Simulation summary

Formula	Functional	Remark	Energy of adsorption from the free atom (negative for stable adsorption) [eV]
single adatom of Ru on Mo(110) with one quarter of its top-layer sites taken by Ir	r²SCAN+rVV10	this method missed its lab check on metal adatoms; the added element's arrangement is assumed	-6.176